DFT results

[RPBE on rescaled r²SCAN geometries] an extra H atom in amorphous Pd80Si20, mean over cells, most stable site half filled in equilibrium with ideal H2 gas (remark: the same calculation in r2SCAN missed its lab check on diffusion barriers; a learned potential made the glass): log10 of the gas pressure in bar (25 °C) = 5.2, log10 of the gas pressure in bar (100 °C) = 5.4, log10 of the gas pressure in bar (400 °C) = 5.7
[CCSD(T)//ωB97X-D3(BJ)] CH⁻ + H dissociation channel of electron attachment to an isolated CH2 molecule (remark: not checked against measurements): thermochemical threshold energy at 0 K = 3.09 eV
[CCSD(T)//ωB97X-D3(BJ)] gas-phase dissociative ionization e⁻ + BF3(OMe2) → BF2(OMe2) + F⁺ + 2 e⁻ (remark: not checked against measurements): thermochemical threshold energy at 0 K = 24.78 eV
[DFT (PBEsol)] rutile cell of 12 TiO2 formula units with 2 Ti replaced with Dy and 1 O atom removed, most stable of the configurations tested, unstressed P1 structure, axes as in ideal rutile with a ≤ b (remark: not checked against measurements; the rutile cell is partly reconstructed; the rutile cell can't hold a distortion that may lower it): lattice constant a = 4.680 Å, lattice constant b = 4.695 Å, lattice constant c = 3.075 Å, volume per formula unit = 33.67 Å³, largest deviation of a cell angle from 90° = 4.7 degrees
[rev-vdW-DF2] cyclo[CH2CH2CH2CHCH2CH2CHCH] adsorbed on Al/Ir-terminated IrAl(110): net Bader charge on the adsorbate = -0.42 e, work function change on adsorption (one adsorbate per 1.02 nm²) = -0.97 eV, highest harmonic wavenumber of the adsorbate = 2947 cm-1
[DFT (r2SCAN)] Pca2₁ HfO2 with Si on 3.12% and Sn on 3.12% of the cation sites, zero stress, one Hf30SiSnO64 special quasirandom structure (SQS) (remark: not checked against measurements): Hill bulk modulus = 180 GPa, Hill shear modulus = 99 GPa
[scalar-relativistic LDA] isolated system of one neutral rubidium atom and one neutral palladium atom, different orbitals for different spins, lowest state found (remark: unlike r2SCAN's): net number of unpaired spins (0.4 Å apart) = 3
[HISS] an O vacancy with added H near the interface of HfO2 on Si(001), 0.3 Å into the amorphous HfO2 from interface 1, the upper (001) face of Si against HfO2 (remark: one site in one model; shallow levels aren't counted; the passivant doesn't stay bonded at the defect; includes a wider rearrangement of the stack; its depth differs with its charge): stable charge with the Fermi level at the VBM of Si = 3 e, stable charge with the Fermi level at the CBM of Si = -1 e
[CCSD(T)//ωB97X-D3(BJ)] gaseous WCl2Br2, name: dibromodichlorotungsten (remark: not checked against measurements): vertical ionization energy = 8.08 eV, adiabatic ionization energy = 7.95 eV, vertical electron affinity = 1.68 eV, adiabatic electron affinity = 2.33 eV, anion vertical detachment energy = 2.84 eV
[DD-PBE0 on HSE06 geometries] alpha-quartz silica in P3_221, point defect Zr(Si), charge -1, spin 1/2, about C2 symmetry, nucleus: Zr with 4 O at 2.00 to 2.02 Å, part of the defect and with the most spin (remark: hardly checked against measurements for such a metal; a lower, rearranged state exists; the orbital term is left out, and may be large; the isotropic part lacks core polarization): axial ⁹¹Zr hyperfine coupling b (A∥ = a + 2b) = -4.05 MHz
[DFT (r2SCAN)] amorphous In-Ga-Zn-O (In:Ga:Zn = 1:1:2), O atom (neighbours Ga at 1.94 Å (which has 4 O), Zn at 1.94 Å (4 O), Zn at 2.03 Å (4 O); 2.32 Å from the defect) at interstitial H (charge 0; as H on metal; nearest metals Zn at 1.8 Å, Zn at 1.8 Å, Ga at 2.5 Å, Zn at 2.9 Å and Zn at 3.0 Å) (remark: a learned potential made the glass; the structure isn't a minimum in HSE06; this form is never the stable one in HSE06): isotropic ¹⁷O hyperfine coupling = -33.9 MHz, principal ¹⁷O hyperfine value (smallest in size) = -8.0 MHz, principal ¹⁷O hyperfine value (middle in size) = -8.3 MHz, principal ¹⁷O hyperfine value (largest in size) = -85.3 MHz
[HSE06 on r²SCAN geometries] F-43m 3C-SiC with As impurities filling 3.12% of the C sites (N_As = 1.5×10²¹ cm⁻³), periodic neutral impurities, r2SCAN lattice of the undoped host, spin-orbit coupling neglected (remark: not checked against measurements): band velocity relative to the undoped band's (corrected for the array's band folding, at the Fermi surface) = 1.03, spectral weight kept by the unfolded band (at the Fermi surface) = 86 %, share of the band on As (at the Fermi surface) = 3.2 %, share of the band on the replaced atom before doping (at the Fermi surface) = 0.9 %
[ωB97M-V/C-PCM//B3LYP-D4] aqueous Ge-O scission with HF as the etching species (Ge(OH)F2-OGe(OH)3 cluster for GeO2), 3 additional explicit water molecules, 1 M etchant, associative mechanism (remark: this method missed its lab check): Gibbs energy of the fifth transition state relative to the separated reactants (Ge-O breaks, 25 °C) = 20.2 kJ/mol, Gibbs energy of the product complex relative to the separated reactants (25 °C) = 4.2 kJ/mol
[rev-vdW-DF2] the reaction CCHO* + O* → CCO* + OH* on Ru(10-11): C-H distance in the transition state (breaking bond) = 1.46 Å, H-O distance in the transition state (forming bond) = 1.20 Å, magnitude of the transition state's imaginary frequency (rigid slab) = 1483 cm-1, net Bader charge on the adsorbate in the transition state = -1.26 e, zero-point correction to the forward barrier = -0.16 eV
[r²SCAN+rVV10//rev-vdW-DF2] breakdown of Al(CH3)2Br already adsorbed on molybdenum (111) into Al(CH3)Br* and CH3* (remark: this method puts whole depositions too far uphill): reaction energy (each species adsorbed separately) = 0.04 eV
[DFT (r2SCAN)] amorphous In-Ga-Zn-O (In:Ga:Zn = 3:1:2), In atom (bonded to 6 O; to 5 O without the defect; 3.78 Å from the defect) at an O vacancy (charge 0; the missing O was bonded to 1 In, 1 Ga and 2 Zn; nearest metals Ga at 1.7 Å, Zn at 1.8 Å, Zn at 1.9 Å, In at 2.6 Å and Ga at 3.3 Å) (remark: not checked against measurements; a learned potential made the glass; with the core hole its sign may differ): initial-state In 1s binding-energy shift (relative to its element's mean in the defect-free film) = 0.10 eV, initial-state In 1s binding-energy shift (relative to the same atom without the defect) = -0.20 eV
[optB88-vdW//rev-vdW-DF2] CH3NC(CH3)NC on Cu(111) (remark: the same calculation in rev-vdW-DF2 missed its lab check): formation energy (against CH4(g), NH3(g) and H2(g)) = 5.54 eV
[hybrid DFT (HSE06)] a-In-Zn-O (In:Zn = 2:1) containing an F_i defect, fluoride site at q = -1, bond lengths F–In 2.10 and 2.47 Å, F–Zn 2.22 Å, EF at the CBM, referenced to ½F2 (remark: a learned potential made the glass; not checked against measurements; one site in one model; includes a lasting rearrangement of the glass): formation energy (charge -1) = -2.75 eV
[DFT (r2SCAN)] alumina (Al2O3) in R-3c, α-Al2O3 structure type, tensile axis ∥ [2-1-10], other σij = 0 (remark: not checked against measurements; approximate; only a few wavevectors were tested): true stress at the first instability (by a soft phonon) = 40.0 GPa, engineering tensile strain at the first instability = 13.0 %
[HSE06-D3(BJ)//r²SCAN+rVV10] Si(111) with every top Si atom bearing a single H, etch step (*Si)SiH(OH)2 → *SiH + Si(OH)2(g) (Si(OH)2 leaving), 1.15 nm² surface cell (remark: r2SCAN+rVV10 missed its lab check on desorption): reaction energy (to the separated products) = 1.86 eV, desorption energy of the gaseous product = 0.30 eV
[r²SCAN+rVV10] monoclinic (P21/c) HfO2 with Sc on 3.12% of the cation sites and Nb on 3.12% of the cation sites, stress-free, one quasi-random Hf30ScNbO64 cell: mean static permittivity (at fixed strain) = 17.7, lowest principal static permittivity (at fixed strain) = 14.4, middle principal static permittivity (at fixed strain) = 18.5, highest principal static permittivity (at fixed strain) = 20.3
[LAK on r²SCAN geometries] amorphous In-Ga-Zn-O (In:Ga:Zn = 1:3:6), In atom (neighbours O at 2.09, 2.09, 2.20, 2.21, 2.24 and 2.33 Å; nearest metal Ga at 3.07 Å; 4.95 Å from the defect) at an O vacancy (charge +1; the missing O was bonded to 1 Ga and 2 Zn; nearest metals Zn at 1.6 Å, Ga at 1.8 Å, Zn at 2.4 Å, Zn at 2.6 Å and Ga at 2.8 Å) (remark: not checked against measurements; a learned potential made the glass; the isotropic part lacks core polarization; this form is never the stable one in HSE06): isotropic ¹¹⁵In hyperfine coupling = 25.2 MHz, principal ¹¹⁵In hyperfine value (smallest in size) = 23.5 MHz, principal ¹¹⁵In hyperfine value (middle in size) = 23.8 MHz, principal ¹¹⁵In hyperfine value (largest in size) = 28.2 MHz
[r²SCAN+rVV10] Pt(111) surface carrying 30.0 adsorbed oxygen atoms per nm², with no termination before adsorption, 0.80 nm² surface cell (remark: a rebuilt layer, which a real surface needn't reach; r2SCAN+rVV10's magnetism here may be an artefact): mean Bader charge before the modification (lifted surface Pt bonded to 6 O of the added atoms) = -0.05 e, mean Bader charge after the modification (lifted surface Pt bonded to 6 O of the added atoms) = 1.56 e, mean length of the intact back bonds to Pt before the modification (lifted surface Pt bonded to 6 O of the added atoms) = 2.776 Å, mean length of the intact back bonds to Pt after the modification (lifted surface Pt bonded to 6 O of the added atoms) = 3.212 Å
[DFT (r2SCAN)] gallium phosphide (GaP), point defect H(i), most stable configuration on the diffusion path (remark: not checked against measurements): lowest principal value of the elastic dipole (positive if it expands the crystal) (charge -1, Fermi level at the valence band top) = -0.1 eV, middle principal value of the elastic dipole (positive if it expands the crystal) (charge -1, Fermi level at the valence band top) = 2.0 eV, highest principal value of the elastic dipole (positive if it expands the crystal) (charge -1, Fermi level at the valence band top) = 2.0 eV